Simulation summary

When the (100) face of CsP₇ (Pbcm, #57) (outermost layer P, subsurface 2 P, from the bulk band edges) is calculated with r2SCAN+rVV10, the ionization potential is 4.75 eV.

When the (110) face of Ag₂In₂Se₃Te (C2, #5) (outermost layer Ag, subsurface Se, from the bulk band edges) is calculated with r2SCAN+rVV10, the ionization potential is 5.56 eV.

When the (100) surface of CdAs2 (I4122) (ending in As over 2 Cd, from the bulk band edges) is calculated with r2SCAN+rVV10, the ionization potential is 5.34 eV.

When the (101) face of Ag₂AlBS₄ (I-4, #82) (outermost layer S, subsurface B, from the bulk band edges) is calculated with HSE06, the ionization potential is 6.73 eV.

When the (11-1) face of beta-Mo₂O₈Zr (outermost layer 2 O, subsurface O, from the bulk band edges) is calculated with HSE06, the ionization potential is 9.34 eV.

When the (101) face of Al₂BiSb (I-42d, #122) (outermost layer half a plane of Al, subsurface Bi, from the bulk band edges) is calculated with r2SCAN+rVV10, the ionization potential is 4.83 eV.

When the (011) face of NaNb₃O₈ (Ibam, #72) (outermost layer O, subsurface O and 2 O, from the bulk band edges) is calculated with r2SCAN, the ionization potential is 7.67 eV.

When the (010) face of S₃SiSn (P2₁/c, #14) (outermost layer Sn, subsurface S and S, from the bulk band edges) is calculated with r2SCAN+rVV10, the ionization potential is 5.07 eV.